Calculated properties

compound & symmetry & system & functional & remark & result \\
\hline
BeB2O4 & P-1 & - & r²SCAN & - & bulk modulus B$_{0}$ 262 GPa \\
Pb4MgSeS4 & I4/m & gap: HSE06, wavelength: 589, thickness: 500 & r²SCAN+rVV10 with independent particles and HSE06's gap & - & polarization anisotropy of the absorption onset 0.04 eV; optical absorption coefficient α at 589 nm 5.06 per μm; theoretical maximum solar cell efficiency for a film 500 nm thick 25.8 %; independent-particle electronic dielectric constant 11.15 \\
Bi2 Pb3 Te6 & No. 166 & - & r²SCAN, of the electrons alone, at long wavelengths & - & n$_{max}$ − n$_{min}$ 0.460; refractive index (RI) 4.918 \\
Al1 In1 K2 Sn4 (112) surface & No. 9 & - & r²SCAN+rVV10 & may be polar & E$_{surf}$ 0.6 J m⁻² \\
SrCa3Al2Ge2O12 & R3m & (10-17) surface & r²SCAN+rVV10 & - & E$_{surf}$ 1.4 J m⁻² \\
ZnNi4O5 & R-3m & - & r²SCAN+U & - & bulk modulus B$_{0}$ 209 GPa \\
Bi1 F4 Sr3 (102) surface & No. 123 & - & r²SCAN & - & E$_{surf}$ 0.5 J m⁻² \\
ordered BeTe$_{0.8}$Se$_{0.2}$ & No. 44 & - & HSE06 & - & calculated smallest direct gap 2.55 eV \\
Ta2Mo4C3N3 & Cm & - & r²SCAN & - & volume 10 Å3/atom \\
Zr4TiSnO12 & P21 & - & r²SCAN & - & mean refractive index change per unit pressure 1.06 10⁻³ per GPa; maximum stress-optic coefficient 10.07 per TPa; max. AOFM for longitudinal acoustic waves 1.42 10⁻¹⁵ s³/kg; Brillouin figure (n⁷p²/ρv)_max 120.5 10⁻⁹ m² s/kg \\
delafossite CuGaO2 & R-3m & - & DD-r²SCANH with spin-orbit coupling & - & offset of the lowest direct gap above the band gap computed with DD-r²SCANH 1.30 eV \\
AgFePt2O6 & C2/m & - & r²SCAN+U & - & bulk modulus B$_{0}$ 53 GPa \\
monoclinic NaNiO$_{2}$ & - & temperature: 300 & Boltzmann equation in r²SCAN+U & - & r2SCAN+U average phonon linewidth-to-frequency ratio at 300 K 1.6 %; off-diagonal share of the phonon thermal conductivity at 300 K in an r2SCAN+U BTE calculation 1.24 % \\
Cd1 In2 P4 Pb1 & No. 82 & - & r²SCAN+rVV10 & - & ΔE$_{f}$ -0.1 eV/atom \\
Fe17 Si8 Ti7 (100) surface & No. 225 & - & r²SCAN & - & E$_{surf}$ 2.5 J m⁻² \\
In2 Ru3 Sb5 (110) surface & No. 217 & - & r²SCAN+rVV10 & - & E$_{surf}$ 1.3 J m⁻² \\
K2 O6 Os1 Ru1 & No. 146 & - & r²SCAN+rVV10 & - & volume 14 Å3/atom \\
Ag1 Au1 Zn2 & No. 119 & - & r²SCAN & - & magnetic moment per atom 0.0 μ_B/atom \\
Sb10 Si1 Zn11 & No. 1 & temperature: 300 & r²SCAN & - & κ$_{ph}$ ∥ c (300 K, BTE, r2SCAN) 1.58 W/(m·K) \\
Ba1 Mn1 Nd2 O5 & No. 140 & - & r²SCAN+U & - & volume 15 Å3/atom \\
rocksalt CaTe & No. 225 & - & r²SCAN & - & r2SCAN high-frequency relative permittivity 5.88 \\
Fe1 Ni1 Si2 (100) surface & No. 4 & - & r²SCAN & - & E$_{surf}$ 1.7 J m⁻² \\
Ba2 Lu1 S6 Ta1 & No. 14 & - & HSE06 & - & magnetic moment per atom 0.0 μ_B/atom \\
Rh2 Y2 Zr3 & No. 15 & - & r²SCAN & - & magnetic moment per atom 0.0 μ_B/atom \\
Br1 Cd1 O2 Sb1 & No. 63 & gap: HSE06, wavelength: 193, period: 100, width: 30, height: 150 & r²SCAN with the gap of HSE06, with independent particles & - & 193 nm refractive index (RI) of the film 2.45; thin-film extinction coefficient (k) at λ = 193 nm 1.07 \\
O23 Zr12 & No. 1 & gap: G0W0, wavelength: 230, thickness: 500 & r²SCAN with independent particles and G0W0's gap, where absorption reaches 1 per μm & by direct transitions alone, 0.13 eV above the indirect gap & photon energy at α = 1 × 10⁴ cm⁻¹ 2.63 eV \\
Ac1 O4 Ta1 & No. 61 & - & r²SCAN & - & density ρ 9.01 g/cm3; atomization energy per atom 7.19 eV/atom \\
Ca2 Na1 O4 Sc1 & No. 65 & temperature: 300, grain: 20 & r²SCAN & - & κ$_{ph}$ ∥ c (300 K, BTE, r2SCAN) 12.40 W/(m·K) \\
Be2 O6 Sc1 Ta1 & No. 148 & - & r²SCAN, quasi-harmonic to first order & - & r²SCAN orientation-averaged coefficient of linear thermal expansion at 300 K 3.7 ppm/K; r²SCAN mean coefficient of linear thermal expansion (CLTE) between 300 and 1000 K 5.1 ppm/K; Grüneisen γ (300 K, r²SCAN) 0.77; α$_{V}$ B$_{T}$ (300 K, r²SCAN) 2.13 MPa/K \\
Br1 In1 Te1 & No. 156 & - & r²SCAN+rVV10 & - & calculated Kane energy parameter of the lowest vertical band-to-band transition 7.93 eV \\
Cd1 O4 Pt3 & No. 223 & - & PBEsol & - & volume 12 Å3/atom \\
Bi1 K1 O3 & No. 63 & - & HSE06 & - & ΔE$_{f}$ -1.1 eV/atom \\